First-principles data

SbBrCl3 in P1; optB86b-vdW; formation energy from the elements -0.79 eV/atom
HfZrFe4 in F-43m; DFT (r2SCAN); highest magnetic moment on any atom 2.49 Bohr magnetons; saturation magnetisation μ_0M_s 0.96 T; abs(P(EF)) 6 %; energetic preference for ferromagnetism over the lowest-lying alternative ordering 162 meV per magnetic atom
Br8PmTa in P2/c; r2SCAN+rVV10; average volume per atom 32.9 A^3/atom
FePdAl2 in Fm-3m; DFT (r2SCAN); highest magnetic moment on any atom 1.91 Bohr magnetons; saturation magnetisation μ_0M_s 0.00 T; abs(P(EF)) 0.00 %; energetic preference for ferromagnetism over the lowest-lying alternative ordering -111 meV per magnetic atom